[r2SCAN+rVV10] Pt3BSi8P6 (P1), widely separated impurity pair: pairwise interaction energy ΔE_int (positive = repulsive) = 0.697 eV
[DFT-PBEsol] ordered LaP0.5As0.5 (P4/mmm): mean density of states in a window of roughly ±0.2 eV centred on E_F = 0.110 states/eV per atom, G_Hill = 44.37 GPa, E_VRH = 111.1 GPa, C11 = 130.6 GPa, C12 = 68.99 GPa, C13 = 24.30 GPa
[DFT-PBEsol] tI32-BaGe3, La incorporated on the Ba sublattice (12-fold site), 1/8 substitution: mean density of states in a window of roughly ±0.4 eV centred on E_F = 0.386 states/eV per atom
[DFT-HSE06] Sc6As5Te (C2/m), W incorporated on the Sc sublattice (site 2 of 2), 1/18 substitution: mean density of states in a window of roughly ±0.4 eV centred on E_F = 0.196 states/eV per atom